At the r2SCAN-L level, Cd_Zn (site 1 of 4) in MgZn₇O₈ [C2/m] (sublattice concentration 1/21) (remark: doubtful: it includes the strain energy of another functional's geometry) shows a substitutional energy of 1.0 eV. At the DFT (PBEsol) level, the (101̄0) facet of RbAgF₂ [R3̄m] (4.7 Å thick) shows an E_vac − E_CBM of 2.5 eV. According to B3LYP, Se substituting for Te (next to 3 Cd and 1 Hg) in MgCd2Hg4Te7 [Cm] (1 in 21) has a computed largest energy gap near the Fermi level of 1.035 eV and a computed E_LUMO − E_HOMO of 1.035 eV. According to r2SCAN+SOC, the (001) facet of PoSe₃ [Im3̄m] (17.6 Å thick) (remark: doubtful: it includes the strain energy of another functional's geometry) has a specific surface energy of 0.1 J m-2. According to HISS, the (010) facet of Ge₆SiC [Cm] (9.4 Å thick) has an ionisation energy of 5.0 eV. At the r2SCAN+rVV10 level, Al_S in Y₂CuS₂Te₂O₁₄ [P1̄] (sublattice concentration 1/6) shows a M_tot per cell of 0.000 Bohr magnetons and a max. atomic spin moment m_s of 0.000 Bohr magnetons. At the HSE06 hybrid DFT level, Mg₂LaPt [Cmcm] (remark: doubtful: it includes the strain energy of another functional's geometry) shows a ΔH_f of -0.8 eV atom⁻¹. At the HSE06+D3(BJ) level, Br_Te in V₂Te [P4/nmm] (sublattice concentration 1/8) shows a substitutional energy of 0.2 eV. According to r2SCAN meta-GGA, CdHg₂SSeTe [Imm2] has a lattice parameter a of 4.410 Å, a unit cell dimension b of 4.416 Å, a lattice parameter c of 18.52 Å, a density of 6.926 g/cm3, an average nearest-neighbour interatomic distance of 2.657 Å and an average nearest-neighbor distance around Cd (CN = 4) of 2.622 Å. According to BEEF-vdW, a (010) film of TiNb3Ga2 (about 13 Å thick (on the ordered crystal's own axes), with Zn for the outermost Ga) has an average DOS within approximately ±0.2 eV of the Fermi level of 0.839 states/eV per atom. At the r2SCAN+SOC level, the (110) surface of La2RuPd [Fm-3m] (7.5 Å film) shows an average DOS within approximately ±0.2 eV of the Fermi level of 0.760 states/eV per atom. According to PET-OMat-S (machine-learned potential), Ca_In in PdIn [Pm3̄m] (sublattice concentration 1/16) has a substitutional energy of -0.8 eV. At the HSE03 level, a slab model of the (010) surface of SrAg₂In₅ (roughly 12 angstroms thick, using the ordered phase's crystallographic axes, outermost indium atoms replaced by thallium) shows a computed bandgap energy of 0.0 eV. According to DFT (PBEsol), Mn_Cu in RhCu₂Al₄ [Cmmm] (sublattice concentration 1/8) has an average DOS within approximately ±0.4 eV of the Fermi level of 0.316 states/eV per atom. According to r2SCAN meta-GGA, Ba_In× (next to 2 Ag and 3 In) in BaAgIn₆ [P4/mmm] (32-atom cell, μ_i = μ_i(pure element)) has a formation energy E_f of 0.8 eV. According to MACE-MPA-0 (machine-learned potential), the (110) surface of TaCoCuAl [F-43m] (8.4 Å film) has a specific surface energy of 1.9 J m-2. At the HSE06 hybrid DFT level, v_Sn× in Sr₃PdSn₃Bi₂ [P31m] (27-atom supercell) shows an average DOS within approximately ±0.4 eV of the Fermi level of 0.358 states/eV per atom. According to r2SCAN+D3(BJ), the (100) facet of Cs₂CdGeTe₄ [I4̄2m] (9.0 Å thick) has a computed min. direct gap of 1.578 eV. At the HSE06 hybrid DFT level, C_N in MgY₂AlN [P4/mmm] (sublattice concentration 1/8) shows an average DOS within approximately ±0.4 eV of the Fermi level of 0.178 states/eV per atom. At the HSE06 hybrid DFT level, the (010) facet of Sr₂MgSb₂ [Cmc2₁] (8.8 Å thick) shows a specific surface energy of 0.6 J m-2. According to HSE06 hybrid DFT, SrBi₂O₆ [P3̄1m] has a computed largest energy gap near the Fermi level of 2.759 eV and a computed E_LUMO − E_HOMO of 2.759 eV. Experiment gives it an optical gap of 2.0 eV (diffuse reflectance). At the r2SCAN meta-GGA level, Ag_Rh in La₅Rh₂Au [Fmmm] (sublattice concentration 1/8) shows an average DOS within approximately ±0.4 eV of the Fermi level of 1.032 states/eV per atom. At the HSE06 hybrid DFT level, Ru substituting for Ir in IrSb [P63/mmc] (1 in 24) shows a substitutional energy of 0.2 eV. At the DFT (PBEsol) level, barium hexaboride [Pm3̄m] shows a ΔH_f of -0.4 eV atom⁻¹. In the lab, it shows a formation enthalpy of -79.6 kcal/mol, or -0.493 eV/atom (298 K). At the rev-vdW-DF2 level, HfRh₂Zn [P4/mmm] shows an average DOS within approximately ±0.4 eV of the Fermi level of 0.182 states/eV per atom. At the optB86b-vdW+U level, HgZn₂S₂Te [P3m1] shows a computed E_LUMO − E_HOMO of 0.000 eV. At the r2SCAN meta-GGA level, v_Zn× (site 3 of 3) in Rh₃Zn₂Al [Cmmm] (36-atom supercell) shows an average outward breathing displacement of the defect's nearest neighbours of -0.036 Å and a displacement d_max of the most displaced host atom of 0.046 Å. According to N12, Ba2IrCuS4O2 [C2/m] (remark: doubtful: it includes the strain energy of another functional's geometry) has a ΔH_f of -1.0 eV atom⁻¹. At the HSE06 hybrid DFT level, Ta₄Pt₄AlIn₃ [P4̄3m] shows a computed bandgap energy of 1.5 eV. According to HSE06 hybrid DFT, S substituting for Sb in K2CaCdSb2 [P-4m2] (1 in 8) has a computed largest energy gap near the Fermi level of 0.925 eV and a computed E_LUMO − E_HOMO of 0.000 eV. At the r2SCAN+rVV10 level, the (101̄1) facet of Ta₇V₆ [R3̄m] (4.3 Å thick) shows an average DOS within approximately ±0.2 eV of the Fermi level of 1.503 states/eV per atom. According to PET-MAD-S 1.6 (machine-learned potential), a neutral Hf interstitial in Hf2Se3 [P-31c] (40-atom cell, Hf-rich) has a formation energy E_f of 0.7 eV.